Relaxed structures from a DFT study of IrCp(CO)2 adsorbed on Ir(211) precovered with 1.6 (Cp) per nm²

They can include metastable forms and reference structures, such as a clean host or a free molecule. Learned potentials proposed many of the starting structures, and made any amorphous part.

A slab (C22H20Ir121O2), relaxed in rev-vdW-DF2 with the first 60 atoms held:
165
Lattice="13.643 0 0 -2.7286 13.3674 0 0 0 25" pbc="T T F"
Ir 6.822 0 6
Ir -0.273 1.337 6
Ir 6.276 2.674 6
Ir -0.819 4.01 6
Ir 5.73 5.347 6
Ir -1.364 6.684 6
Ir 5.184 8.02 6
Ir -1.91 9.357 6
Ir 4.639 10.694 6
Ir -2.456 12.031 6
Ir 2.183 0.446 6.788
Ir 8.732 1.782 6.788
Ir 1.637 3.119 6.788
Ir 8.186 4.456 6.788
Ir 1.091 5.792 6.788
Ir 7.64 7.129 6.788
Ir 0.546 8.466 6.788
Ir 7.094 9.803 6.788
Ir 0 11.139 6.788
Ir 6.549 12.476 6.788
Ir 11.187 0.891 7.575
Ir 4.093 2.228 7.575
Ir 10.642 3.565 7.575
Ir 3.547 4.901 7.575
Ir 10.096 6.238 7.575
Ir 3.002 7.575 7.575
Ir 9.55 8.912 7.575
Ir 2.456 10.248 7.575
Ir 9.004 11.585 7.575
Ir 1.91 12.922 7.575
Ir 0 0 8.363
Ir 6.549 1.337 8.363
Ir -0.546 2.674 8.363
Ir 6.003 4.01 8.363
Ir -1.091 5.347 8.363
Ir 5.457 6.684 8.363
Ir -1.637 8.02 8.363
Ir 4.912 9.357 8.363
Ir -2.183 10.694 8.363
Ir 4.366 12.031 8.363
Ir 9.004 0.446 9.151
Ir 1.91 1.782 9.151
Ir 8.459 3.119 9.151
Ir 1.364 4.456 9.151
Ir 7.913 5.792 9.151
Ir 0.819 7.129 9.151
Ir 7.367 8.466 9.151
Ir 0.273 9.803 9.151
Ir 6.822 11.139 9.151
Ir -0.273 12.476 9.151
Ir 4.366 0.891 9.938
Ir 10.914 2.228 9.938
Ir 3.82 3.565 9.938
Ir 10.369 4.901 9.938
Ir 3.274 6.238 9.938
Ir 9.823 7.575 9.938
Ir 2.729 8.912 9.938
Ir 9.277 10.248 9.938
Ir 2.183 11.585 9.938
Ir 8.732 12.922 9.938
Ir 6.799 0.003 10.722
Ir 13.349 1.332 10.721
Ir 6.252 2.667 10.734
Ir 12.804 3.989 10.71
Ir 5.704 5.343 10.718
Ir 12.248 6.679 10.714
Ir 5.161 8.011 10.707
Ir 11.707 9.365 10.7
Ir 4.608 10.695 10.722
Ir 11.161 12.034 10.721
Ir 2.167 0.451 11.479
Ir 8.715 1.772 11.485
Ir 1.623 3.1 11.471
Ir 8.168 4.447 11.457
Ir 1.055 5.782 11.468
Ir 7.609 7.119 11.456
Ir 0.509 8.46 11.473
Ir 7.066 9.805 11.454
Ir -0.025 11.144 11.461
Ir 6.524 12.486 11.482
Ir 11.192 0.891 12.288
Ir 4.1 2.224 12.287
Ir 10.663 3.546 12.294
Ir 3.559 4.888 12.274
Ir 10.104 6.238 12.268
Ir 2.98 7.586 12.278
Ir 9.556 8.903 12.267
Ir 2.453 10.252 12.292
Ir 9.022 11.606 12.294
Ir 1.919 12.928 12.321
Ir 0.014 0.004 13.129
Ir 6.554 1.341 13.132
Ir -0.531 2.671 13.116
Ir 6.015 4.02 13.132
Ir -1.085 5.337 13.088
Ir 5.454 6.682 13.146
Ir 11.992 8.035 13.117
Ir 4.903 9.352 13.085
Ir 11.457 10.694 13.114
Ir 4.366 12.044 13.095
Ir 8.431 3.163 13.767
Ir 1.344 4.463 13.759
Ir 7.883 5.809 13.789
Ir 0.795 7.13 13.831
Ir 7.307 8.46 13.762
Ir 0.228 9.802 13.776
Ir 6.802 11.102 13.759
Ir -0.285 12.442 13.77
Ir 8.944 0.436 13.916
Ir 1.851 1.782 13.916
Ir 3.194 6.222 14.489
Ir 9.159 10.183 14.519
Ir 4.29 0.872 14.564
Ir 10.836 2.228 14.555
Ir 3.739 3.596 14.555
Ir 10.267 4.89 14.579
Ir 9.725 7.588 14.573
Ir 2.698 8.87 14.589
Ir 2.13 11.555 14.6
Ir 8.655 12.879 14.554
Ir 12.226 6.694 15.488
C 9.166 0.477 16.101
C 2.055 1.849 16.097
H 5.16 10.781 16.226
C 3.158 0.872 16.389
C 9.799 1.806 16.392
C 2.671 3.187 16.385
C 11.114 5.188 16.359
C 4.107 10.552 16.39
C 7.53 12.854 16.384
H 8.168 0.284 16.515
H 1.056 1.642 16.502
C 3.575 9.232 16.544
C 9.884 9.794 16.479
C 0.036 6.342 16.586
C 9.979 8.306 16.61
C 2.132 9.353 16.635
C 1.809 10.81 16.636
H -2.126 11.353 16.641
C 3.067 11.529 16.55
C 11.491 0.185 16.651
C 4.381 1.588 16.654
C 11.204 1.629 16.655
H 9.223 2.66 16.749
C 4.077 3.029 16.655
H 2.075 4.03 16.737
C 11.24 10.301 16.724
H 7.312 11.848 16.745
H 4.174 8.366 16.825
H 0.212 13.236 16.757
H 3.254 12.552 16.871
C 11.377 7.986 17.04
C -1.563 9.275 17.044
H 9.054 10.288 17.018
H 9.158 7.788 17.125
H 1.497 8.604 17.103
H 0.91 11.201 17.111
H 5.247 1.186 17.182
H 11.832 2.363 17.16
H 4.705 3.763 17.16
H 9.625 13.123 17.165
H -0.509 9.381 17.294
O 0.85 6.12 17.392
O 11.039 4.747 17.464
H 11.469 7.372 17.946

A slab (C22H20Ir121O2), relaxed in rev-vdW-DF2 with the first 60 atoms held:
165
Lattice="13.643 0 0 -2.7286 13.3674 0 0 0 25" pbc="T T F"
Ir 6.822 0 6
Ir -0.273 1.337 6
Ir 6.276 2.674 6
Ir -0.819 4.01 6
Ir 5.73 5.347 6
Ir -1.364 6.684 6
Ir 5.184 8.02 6
Ir -1.91 9.357 6
Ir 4.639 10.694 6
Ir -2.456 12.031 6
Ir 2.183 0.446 6.788
Ir 8.732 1.782 6.788
Ir 1.637 3.119 6.788
Ir 8.186 4.456 6.788
Ir 1.091 5.792 6.788
Ir 7.64 7.129 6.788
Ir 0.546 8.466 6.788
Ir 7.094 9.803 6.788
Ir 0 11.139 6.788
Ir 6.549 12.476 6.788
Ir 11.187 0.891 7.575
Ir 4.093 2.228 7.575
Ir 10.642 3.565 7.575
Ir 3.547 4.901 7.575
Ir 10.096 6.238 7.575
Ir 3.002 7.575 7.575
Ir 9.55 8.912 7.575
Ir 2.456 10.248 7.575
Ir 9.004 11.585 7.575
Ir 1.91 12.922 7.575
Ir 0 0 8.363
Ir 6.549 1.337 8.363
Ir -0.546 2.674 8.363
Ir 6.003 4.01 8.363
Ir -1.091 5.347 8.363
Ir 5.457 6.684 8.363
Ir -1.637 8.02 8.363
Ir 4.912 9.357 8.363
Ir -2.183 10.694 8.363
Ir 4.366 12.031 8.363
Ir 9.004 0.446 9.151
Ir 1.91 1.782 9.151
Ir 8.459 3.119 9.151
Ir 1.364 4.456 9.151
Ir 7.913 5.792 9.151
Ir 0.819 7.129 9.151
Ir 7.367 8.466 9.151
Ir 0.273 9.803 9.151
Ir 6.822 11.139 9.151
Ir -0.273 12.476 9.151
Ir 4.366 0.891 9.938
Ir 10.914 2.228 9.938
Ir 3.82 3.565 9.938
Ir 10.369 4.901 9.938
Ir 3.274 6.238 9.938
Ir 9.823 7.575 9.938
Ir 2.729 8.912 9.938
Ir 9.277 10.248 9.938
Ir 2.183 11.585 9.938
Ir 8.732 12.922 9.938
Ir 13.344 1.332 10.719
Ir 6.252 2.666 10.724
Ir 12.801 3.994 10.705
Ir 5.698 5.347 10.717
Ir 12.248 6.68 10.715
Ir 5.159 8.013 10.707
Ir 11.707 9.365 10.703
Ir 4.608 10.693 10.723
Ir 11.161 12.031 10.716
Ir 4.069 13.365 10.718
Ir 2.171 0.439 11.459
Ir 8.713 1.77 11.486
Ir 1.62 3.11 11.451
Ir 8.159 4.448 11.462
Ir 1.056 5.788 11.469
Ir 7.608 7.121 11.457
Ir 0.508 8.461 11.48
Ir 7.066 9.803 11.452
Ir -0.023 11.14 11.463
Ir 6.521 12.485 11.486
Ir 11.193 0.891 12.284
Ir 4.103 2.224 12.281
Ir 10.663 3.546 12.287
Ir 3.549 4.876 12.292
Ir 10.107 6.24 12.268
Ir 2.978 7.584 12.283
Ir 9.558 8.908 12.268
Ir 2.454 10.258 12.286
Ir 9.023 11.605 12.292
Ir 1.913 12.916 12.343
Ir 0.014 0.012 13.131
Ir 6.555 1.336 13.106
Ir -0.53 2.68 13.128
Ir 6.01 4.023 13.097
Ir -1.089 5.334 13.084
Ir 5.453 6.686 13.147
Ir 11.995 8.043 13.123
Ir 4.899 9.353 13.091
Ir -2.182 10.705 13.117
Ir 4.37 12.04 13.094
Ir 1.868 1.783 13.757
Ir 8.434 3.159 13.764
Ir 1.354 4.448 13.774
Ir 7.883 5.811 13.788
Ir 0.783 7.123 13.834
Ir 7.304 8.461 13.764
Ir 0.231 9.821 13.776
Ir 6.806 11.099 13.759
Ir -0.288 12.476 13.791
Ir 8.946 0.441 13.917
Ir 10.839 2.228 14.55
Ir 3.18 6.236 14.493
Ir 9.169 10.182 14.521
Ir 8.656 12.878 14.548
Ir 4.323 0.93 14.573
Ir 3.767 3.612 14.636
Ir 10.262 4.886 14.576
Ir 9.721 7.584 14.569
Ir 2.686 8.887 14.564
Ir 2.138 11.585 14.655
Ir 12.217 6.684 15.488
C 9.174 0.482 16.101
H 4.825 11.44 16.122
H 6.229 3.775 16.233
C 5.286 3.234 16.294
C 3.841 10.997 16.268
C 5.194 1.756 16.359
C 9.818 1.806 16.393
C 11.119 5.161 16.352
C 3.609 9.547 16.369
C 7.533 12.85 16.38
H 8.182 0.294 16.534
C 9.902 9.764 16.479
C 11.5 0.173 16.645
C 3.795 1.435 16.594
C 11.222 1.618 16.649
C 3.083 2.741 16.642
C 0.042 6.321 16.571
C 9.95 8.274 16.614
C 2.187 9.373 16.611
H 6.054 1.168 16.684
C 4.042 3.807 16.742
H 4.399 8.859 16.674
C 1.604 10.745 16.67
H -2.069 11.275 16.676
C 2.676 11.706 16.71
H 7.308 11.844 16.735
H 9.252 2.663 16.759
C 11.265 10.231 16.755
H 2.028 2.844 16.892
H 9.076 10.283 17.002
H 0.595 10.96 17.014
H 11.861 2.348 17.145
H 3.877 4.805 17.144
H 9.103 7.781 17.113
C 11.328 7.914 17.07
C -1.579 9.179 17.101
H 2.648 12.7 17.147
H 3.424 0.575 17.156
H 1.753 8.532 17.152
H 9.635 13.107 17.151
O 0.862 6.087 17.365
H -0.531 9.241 17.388
O 11.052 4.712 17.454
H 11.396 7.271 17.958

A slab (C22H20Ir121O2), relaxed in rev-vdW-DF2 with the first 60 atoms held:
165
Lattice="13.643 0 0 -2.7286 13.3674 0 0 0 25" pbc="T T F"
Ir 6.822 0 6
Ir -0.273 1.337 6
Ir 6.276 2.674 6
Ir -0.819 4.01 6
Ir 5.73 5.347 6
Ir -1.364 6.684 6
Ir 5.184 8.02 6
Ir -1.91 9.357 6
Ir 4.639 10.694 6
Ir -2.456 12.031 6
Ir 2.183 0.446 6.788
Ir 8.732 1.782 6.788
Ir 1.637 3.119 6.788
Ir 8.186 4.456 6.788
Ir 1.091 5.792 6.788
Ir 7.64 7.129 6.788
Ir 0.546 8.466 6.788
Ir 7.094 9.803 6.788
Ir 0 11.139 6.788
Ir 6.549 12.476 6.788
Ir 11.187 0.891 7.575
Ir 4.093 2.228 7.575
Ir 10.642 3.565 7.575
Ir 3.547 4.901 7.575
Ir 10.096 6.238 7.575
Ir 3.002 7.575 7.575
Ir 9.55 8.912 7.575
Ir 2.456 10.248 7.575
Ir 9.004 11.585 7.575
Ir 1.91 12.922 7.575
Ir 0 0 8.363
Ir 6.549 1.337 8.363
Ir -0.546 2.674 8.363
Ir 6.003 4.01 8.363
Ir -1.091 5.347 8.363
Ir 5.457 6.684 8.363
Ir -1.637 8.02 8.363
Ir 4.912 9.357 8.363
Ir -2.183 10.694 8.363
Ir 4.366 12.031 8.363
Ir 9.004 0.446 9.151
Ir 1.91 1.782 9.151
Ir 8.459 3.119 9.151
Ir 1.364 4.456 9.151
Ir 7.913 5.792 9.151
Ir 0.819 7.129 9.151
Ir 7.367 8.466 9.151
Ir 0.273 9.803 9.151
Ir 6.822 11.139 9.151
Ir -0.273 12.476 9.151
Ir 4.366 0.891 9.938
Ir 10.914 2.228 9.938
Ir 3.82 3.565 9.938
Ir 10.369 4.901 9.938
Ir 3.274 6.238 9.938
Ir 9.823 7.575 9.938
Ir 2.729 8.912 9.938
Ir 9.277 10.248 9.938
Ir 2.183 11.585 9.938
Ir 8.732 12.922 9.938
Ir 13.345 1.334 10.728
Ir 6.253 2.654 10.69
Ir 12.8 4.009 10.743
Ir 5.718 5.348 10.7
Ir 12.262 6.686 10.728
Ir 5.16 8.033 10.705
Ir 11.717 9.353 10.714
Ir 4.62 10.691 10.719
Ir 11.164 12.019 10.723
Ir 4.07 13.355 10.717
Ir 2.159 0.435 11.444
Ir 8.702 1.767 11.46
Ir 1.59 3.119 11.467
Ir 8.147 4.461 11.48
Ir 1.056 5.782 11.473
Ir 7.61 7.122 11.477
Ir 0.516 8.46 11.48
Ir 7.076 9.813 11.471
Ir -0.016 11.12 11.471
Ir 6.536 12.461 11.477
Ir 10.651 3.562 12.245
Ir 11.207 0.874 12.292
Ir 4.088 2.236 12.264
Ir 3.539 4.905 12.27
Ir 10.092 6.244 12.265
Ir 3.011 7.595 12.293
Ir 9.56 8.933 12.272
Ir 2.459 10.252 12.282
Ir 9.011 11.587 12.282
Ir 1.928 12.902 12.291
Ir 5.445 6.702 13.05
Ir 6.538 1.333 13.097
Ir 5.983 3.984 13.053
Ir 11.997 8.031 13.133
Ir 4.927 9.366 13.113
Ir -2.173 10.693 13.128
Ir 4.368 12.021 13.119
Ir -2.727 13.353 13.122
Ir 13.102 2.642 13.331
Ir 12.542 5.361 13.32
Ir 8.945 0.456 13.767
Ir 1.905 1.731 13.756
Ir 8.4 3.095 13.787
Ir 1.362 4.445 13.83
Ir 0.839 7.126 13.763
Ir 7.355 8.456 13.76
Ir -0.303 12.494 13.757
Ir 0.219 9.789 13.909
Ir 6.761 11.124 13.919
Ir 7.846 5.803 14.004
Ir 4.274 0.901 14.526
Ir 10.742 2.238 14.513
Ir 10.217 4.855 14.512
Ir 9.761 7.569 14.493
Ir 3.752 3.497 14.592
Ir 3.228 6.239 14.597
Ir 2.67 8.901 14.558
Ir 9.214 10.2 14.557
Ir 2.095 11.595 14.553
Ir 8.641 12.924 14.552
Ir 5.642 5.271 15.37
C -0.374 2.884 15.543
C -0.842 5.204 15.536
C 0.302 4.229 15.618
H 0.181 2.014 15.914
H -0.674 6.223 15.907
C 11.877 3.045 16.075
C 11.579 4.519 16.064
C 7.302 6.015 16.107
C 0.422 9.837 16.095
C 6.986 11.16 16.102
C 4.268 6.385 16.345
C 1.541 8.883 16.394
C 8.084 10.178 16.394
C 1.014 11.186 16.375
C 7.607 12.497 16.387
C 4.83 1.581 16.477
H 0.987 4.373 16.474
H -0.576 9.614 16.493
H 5.987 10.952 16.507
H 6.964 0.833 16.556
C 4.311 2.977 16.634
C 9.016 12.332 16.646
C 6.281 1.677 16.666
C 2.748 9.62 16.663
C 9.311 10.887 16.653
C 2.421 11.054 16.659
H 0.395 12.022 16.703
H 7.015 13.34 16.747
H 1.364 7.872 16.761
H 7.874 9.171 16.755
H 4.29 0.784 17.022
H 11.614 2.482 16.985
C 6.643 2.96 16.97
C 5.473 3.844 17.015
H 11.095 4.951 16.955
O 7.909 6.399 17.047
H 3.368 3.113 17.181
H 7.663 3.297 17.162
H 3.621 9.205 17.166
H 10.178 10.467 17.163
H 3.03 11.798 17.175
H 9.65 13.06 17.154
O 4.088 6.863 17.42
H 5.355 4.481 17.901
